Within r2SCAN meta-GGA, Ta at an Al site of the [001] Σ5 (310) symmetric tilt grain boundary in θ-CuAl2 (one impurity atom per 0.91 nm²) (remark: not checked against measurements) is found to have a Rice-Wang ΔW_sep per solute, no solute migration to a better surface site after cleavage (< 0 embrittling) of 0.66 eV, a change in work of separation per area, solute retained at the site exposed by cleavage of 0.12 J m⁻² and a ΔE_seg,surf vs substitutional site in bulk CuAl2, as-cleaved solute position, negative if bound of 0.26 eV.

Hf at the Σ17 (530)[001] symmetric tilt boundary in bcc Mo (one impurity atom per 0.87 nm²) was studied in RPBE (remark: only its sign in r2SCAN was checked against measurements), where its Rice-Wang ΔW_sep per solute, no solute migration to a better surface site after cleavage (< 0 embrittling) equals -0.02 eV.

Ti at the coincidence interface of Mo(110) with two sheets of graphene (a single solute atom per 1.12 nm², 16:22 in-plane cell ratio, misoriented by 6.2°, graphene strained -0.1%/-2.6%) was studied in RPBE+D4 (remark: the same calculation in r2SCAN missed its lab check; an idealized interface, with no sites tried inside the graphene; its dispersion energy is unsure; its electronic state is unsure), where its effect of solute on work of separation, per solute atom, Rice-Wang (positive = cohesion-enhancing, negative = embrittling), Mo-side fracture surface carrying the solute equals -0.23 eV.

Within DFT (PBEsol), Mg segregated at the Σ7 (321)[-111] symmetric tilt grain boundary in fcc Rh (one impurity atom per 0.81 nm²) (remark: only its sign in r2SCAN was checked against measurements) is found to have a solute-induced change in the work of separation per solute atom in the Rice-Wang model, lowest-energy site on either fracture surface (negative = embrittling) of -1.26 eV.